First-principles data

Formula	Symmetry	Case	Method	net magnetic moment of the vacancy supercell relative to the pristine supercell [μB]
Ru$_{8}$HgTl$_{7}$O$_{28}$	R$\bar{3}$m	neutral oxygen vacancy (VO)	DFT (r2SCAN)	0.04
CaY2Te4	R-3m	neutral Y vacancy	r²SCAN+rVV10	2.94
Pd$_{2}$HfSc	Fm$\bar{3}$m	neutral palladium vacancy (VPd)	DFT (r2SCAN)	0.00
LiIn5Se8	P4332	neutral In vacancy	r²SCAN+rVV10	1
TiMnSr$_{2}$O$_{6}$	P4/mmm	neutral oxygen vacancy (VO)	DFT (r2SCAN)	0.00
ScGeSe	P4/nmm	neutral scandium vacancy (VSc)	DFT (r2SCAN)	0.00
Hg2SeS	P-4m2	neutral Se vacancy	r²SCAN+rVV10	0.00
europium(III) molybdate	C2/c	neutral oxygen vacancy (VO)	DFT (r2SCAN)	2
Bi2SbSe3	P-3m1	neutral Sb vacancy	r²SCAN+rVV10	0.00
BiLi$_{7}$S$_{2}$	Pnma	neutral sulfur vacancy (VS)	r²SCAN+rVV10	0.00
CuBaP	Pnma	neutral copper vacancy (VCu)	DFT (r2SCAN)	1
TaThBa$_{2}$O$_{6}$	I4/m	neutral oxygen vacancy (VO)	DFT (r2SCAN)	0.57
SnNiNa$_{2}$O$_{4}$	P2/c	neutral tin vacancy (VSn)	r²SCAN+U	0.00
Pt$_{9}$NiMg$_{2}$	P4/mmm	neutral magnesium vacancy (VMg)	DFT (r2SCAN)	0.04
AuBa$_{2}$I$_{3}$	P2$_{1}$/m	neutral iodine vacancy (VI)	r²SCAN+rVV10	0.00
Zn$_{3}$Ni$_{8}$MnN$_{3}$	P4/mmm	neutral nitrogen vacancy (VN)	DFT (r2SCAN)	0.03